Simulation summary

## α-In₂Se₃-type monolayer of AlGaS₂Se with S-Al-Se-Ga-S stacking from the bottom, the polar form is the one with its fourfold metal below, uniform polarization reversal at fixed lattice, at the transition state
r2SCAN+rVV10 results
remark: not checked against measurements
r(Al–Se) at the 4-coordinate Al site: 2.30 Å
r(Al–S) at the 4-coordinate Al site: 2.32 Å
shortest gallium–sulfur distance for 6-coordinate gallium: 2.33 Å
longest Ga-S distance for 6-coordinate Ga: 2.40 Å
shortest gallium–selenium distance for 6-coordinate gallium: 2.59 Å
longest Ga-Se distance for 6-coordinate Ga: 2.99 Å